compound & symmetry & system & theory & remark & result \\
\hline
product-side complex in the gas-phase protolytic ligand exchange Si(OCH3)3(OH) + H2O → Si(OCH3)2(OH)2 + CH3OH & - & total electron spin 0 & ωB97X-D3(BJ) & - & Si-O distance (bond that the reaction breaks) 3.36 Å; Si-O Mayer bond order (bond that the reaction breaks) 0.03; H-O distance (bond that the reaction breaks) 2.74 Å; H-O Mayer bond order (bond that the reaction breaks) 0.00; Si-O distance (bond that the reaction forms) 1.62 Å; Si-O Mayer bond order (bond that the reaction forms) 1.33 \\
clean m-ZrO2(-111) & - & reaction Zr(CF3COO)3* + CF3COOH(g) → Zr(CF3COO)4* + H* (on O) at a top Zr atom (originally bonded to 6 O), simulation cell with a 1.33 nm² cross-section parallel to the surface & HSE06-D3(BJ)//r²SCAN+rVV10 & not checked against measurements; a state may be metastable & reaction energy of the ligand's uptake -1.09 eV \\
CO on a 2×2 InP(100) surface terminated in P dimers, one H per dimer & - & associative (non-dissociative) adsorption at 0.72 nm⁻² & r²SCAN+rVV10 & at best metastable, as a reacted form is lower in r2SCAN+rVV10; a bond of the surface opens & deformation energy of the surface 2.86 eV; deformation energy of the adsorbate 0.07 eV; interaction energy of the deformed adsorbate and surface -3.17 eV; nonlocal dispersion term of the adsorption energy -0.13 eV; zero-point energy change on adsorption 0.09 eV; highest harmonic wavenumber of the adsorbate 1990 cm-1 \\
pristine Ta(110) & - & Cl atom (in ClH2Si; bonded to Si) of the adsorbed product of the step SiH2Cl2 → SiH2Cl* + Cl*, θ = 0.81 nm⁻² & r²SCAN on r²SCAN+rVV10 geometries & the product may have lower forms & Bader charge of Cl (ground state) -0.75 e; Bader charge of Cl (with the core hole, counting its charge) -0.06 e; adsorbate's gain of Bader electrons with the core hole (which overstates the charge transfer) 0.70 \\
amorphous multicomponent oxide with In, Ga and Zn cations in a mole ratio of 2:1:3 & - & O atom (bonded to 1 In, 1 Ga and 2 Zn at 1.91 to 2.17 Å), defect-free, melt-quenched sample 3 & r²SCAN with semicore states & such values missed their lab check; a learned potential made the glass; the sign means little, as η is near 1 & quadrupole coupling C_Q of ¹⁷O -2.54 MHz \\
thermal ALD of Ru on Ru(10-15) from Ru(N,N'-dimethylacetamidinate)2(CO)2, followed by O2 & - & doses: 10 Pa for 2 s then 100 Pa for 10 s, with 5 s purges, Me-amd: N,N'-dimethylacetamidinate & a mean-field microkinetic model on rev-vdW-DF2 (worse than guessing on published processes) & this model missed its lab check; every site acts as a step edge in the model; the precursor already loosens a ligand as it lands; the model has no sink for the precursor's carbon, so any that stays limits growth; saturation is unsure, as dense layers rebuild the surface; no growth of Ru, with solid RuO2 favoured; that may be false, as this functional puts deposition too far uphill & net Ru growth per cycle (100 °C) 0.00 atoms/nm²; net Ru growth per cycle (200 °C) 0.00 atoms/nm² \\
HfSiO4 & I41/amd & N on O's site next to N on O's site, charge -1, spin 1/2, about C1 symmetry, nucleus: O with 1 Si at 1.62 Å and 2 Hf at 2.18 to 2.23 Å, 2.85 Å from the atom with the most spin & r²SCAN on HSE06 geometries & this charge is never the stable one; in a test radical the isotropic part was over 25% off the all-electron value & isotropic ¹⁷O hyperfine coupling a -8.12 MHz; axial ¹⁷O hyperfine coupling b (A∥ = a + 2b) -2.76 MHz \\
monoclinic hafnium(IV) oxide & - & H_i-S_O pair, O sublattice position coordinated by 3 Hf atoms, mean separation 2.08 Å, total spin magnetization 0 μB (charge state +1), 1 μB (charge state 0) & HISS & one charge is never the lowest (negative U); the host also self-traps holes; such values missed their lab check & vertical emission energy if radiative (hole capture at charge 0) 5.04 eV \\
amorphous multicomponent oxide with In, Ga and Zn cations in a mole ratio of 2:1:2 & - & Ga atom (bonded to 5 O; to 4 O without the defect; 2.69 Å from the defect) at an O vacancy (charge 0; the missing O was bonded to 2 Ga and 1 Zn; nearest metals Ga at 1.3 Å, Zn at 1.9 Å, Ga at 2.7 Å, Zn at 2.8 Å and In at 3.4 Å) & HSE06 on r²SCAN geometries & such values missed their lab check; a learned potential made the glass; includes a lasting rearrangement of the glass & quadrupole coupling C_Q of ⁷¹Ga -25.3 MHz \\
N_O-H complex near the a-Al2O3/a-InGaZnO4 interface & - & depth in a-InGaZnO4 = 6.6 Å, relative to interface 2 & HISS & one site in one model; the passivant doesn't stay bonded at the defect; includes a wider rearrangement of the stack; an unsure charge correction; its depth differs with its charge; the same calculation in HSE06 missed its lab check & transition level above valence band of amorphous InGaZnO4 (+6/0) 2.39 eV \\
a-InZnO (In:Zn = 2:1) & - & Zn atom (bonded to 4 O at 1.94 to 2.01 Å), defect-free, melt-quenched sample 3 & LAK on r²SCAN geometries & such values missed their lab check; a learned potential made the glass & quadrupole coupling C_Q of ⁶⁷Zn 7.6 MHz \\
cubic gallium(III) antimonide (GaSb) & F-43m & pure shear stress on the (001) plane in the [100] direction & r²SCAN & not checked against measurements & engineering shear strain at the peak stress 24.5 % \\
bulk solid SnF4 & I4/mmm & etch reaction SnF4(s) + NH3(g) → SnF3(NH2)(g) + HF(g) & ωB97M-V//r²SCAN+rVV10 & only r2SCAN+rVV10 has a lab check's verdict & overall reaction energy per atom removed 2.22 eV \\
SiHCl3* → SiHCl2* + Cl* over RuSi(110) in the CsCl structure type, Ru/Si-terminated, carrying 16.5 Ru/nm² & - & 0.97 nm² of surface per periodic cell & harmonic transition-state theory on r²SCAN+rVV10//rev-vdW-DF2 & the same calculation in rev-vdW-DF2 missed its lab check on clean surfaces' barriers; the program warned about an electronic state; the saddle is mainly another motion than the bond's breaking; further bonds break past the saddle & log10 of the reaction probability per collision from the gas (300 °C) 0.0 \\
(0001) face of hexagonal-phase La2O3 after hydroxylation, with OH at an areal density of 10.0 nm⁻² & - & C atom (in CHO2; bonded to H and 2 O) of reacted HCOOH (split into CHO2 (on La) and H (on O)), θ = 0.83 nm⁻² & PBEsol ΔSCF on r²SCAN+rVV10 geometries & its lab check passed, but had no case like this; one of several forms of this termination; the surface is metastable, as it has a lower form; other products may be lower; a little less sure, as it converged slowly & core-level C 1s binding energy (from the vacuum level of the adsorbate-free surface, calibrated to one measured line) 291.88 eV \\
single Mo-for-W substitution in a freestanding 2H-WSe2 monolayer strained in plane to ε_xx = ε_yy = +2% & - & - & r²SCAN+rVV10 & a lower bound, as the guest's own compounds aren't counted; not checked against measurements & formation energy when neutral (W-rich, with Mo from bcc Mo) -0.45 eV; formation energy when neutral (Se-rich, with Mo from bcc Mo) -2.04 eV \\